Simulation summary

Within HSE03, ordered MgS$_{0.5}$Se$_{0.5}$ [R3m] is found to have a calculated widest gap near the Fermi level of 3.495 eV and a calculated gap between filled and empty levels of 3.495 eV. Within WC, I replacing S ($\mathrm{I_{S}}$) in ordered MoS$_{0.5}$SeTe$_{0.5}$ [P3m1] (1 in 4) is found to have a calculated widest gap near the Fermi level of 0.467 eV and a calculated gap between filled and empty levels of 0.000 eV. Within HSE06@PBE, a neutral O-site vacancy ($\mathrm{V_{O}}$) (next to 2 Zr) in ordered Hf$_{0.5}$Zr$_{0.5}$O$_{2}$ [P$\bar{4}$m2] (24-atom cell) is found to have a calculated widest gap near the Fermi level of 3.714 eV and a calculated gap between filled and empty levels of 2.066 eV. Measurements on undoped CdS (P63mc) find a band gap of 2.4 eV (bulk). Se replacing S ($\mathrm{Se_{S}}$) in wurtzite cadmium sulphide (1 in 18) was studied in HSE06@PBE, where its calculated widest gap near the Fermi level equals 2.166 eV and its calculated gap between filled and empty levels equals 2.166 eV.